{"compound": "the reaction HCOO* → HCO* + O* on Ir(100)", "method": "rev-vdW-DF2", "length of the breaking O-C bond in the transition state [Å]": 1.85, "magnitude of the imaginary vibrational wavenumber at the saddle point, slab kept rigid [1/cm]": 377, "transition-state net Bader charge of the adsorbate [e]": -0.92, "zero-point vibrational energy correction to the forward reaction barrier [eV]": -0.07}
{"compound": "amorphous indium zinc oxide with an atomic In:Zn ratio of 5:1", "system": "O atom (bonded to 4 In; 3.17 Å from the defect) at an O vacancy with one H 2.3 Å away (charge -1; as H on metal; the missing O was bonded to 1 In and 2 Zn; the metals nearest to the vacant site are Zn at 1.5 Å, Zn at 1.6 Å, In at 1.8 Å, In at 3.0 Å and In at 3.7 Å)", "method": "LAK on r²SCAN geometries", "remark": "such values missed their lab check; a learned potential made the glass; it may ionize in a larger cell; metals trap two of the electrons, and in HSE06 such forms are almost never as stable as charge +1", "nuclear quadrupole coupling constant C_Q of ¹⁷O [MHz]": 1.76}
{"compound": "GaAs", "system": "(V_Ga–H_i) defect complex, in its lowest form at each charge", "method": "DD-r²SCAN", "relaxation volume for q = -1, EF at the VBM [Å^3]": -6.3, "relaxation volume of the defect with charge -1, electron chemical potential at the CBM [Å^3]": -24.5, "biaxial strain coefficient of the defect formation energy ((001) plane, tensile positive), lowest value over all orientations, charge state -1, Fermi energy at the valence-band edge [meV/%]": 12, "biaxial strain coefficient of the defect formation energy ((001) plane, tensile positive), highest value over all orientations, charge state -1, Fermi energy at the valence-band edge [meV/%]": 45, "lowest slope of formation energy vs. tensile strain among defect orientations, uniaxial stress along [110], charge -1, Fermi level at the valence band maximum [meV/%]": -11, "formation energy change per unit tensile strain under [110] uniaxial stress, highest value over orientations, q = -1, EF at the valence band maximum [meV/%]": 37}
{"compound": "interstitial H in amorphous In-Ge-O with an In/Ge atomic ratio of 5/1", "system": "155-atom sample no. 2, Fermi level at the conduction band minimum, against ½H2", "method": "DD-PBE0", "remark": "a learned potential made the glass; not checked against measurements", "lowest formation energy over sites at charge -1, considering only hydride configurations at -1 [eV]": 0.83}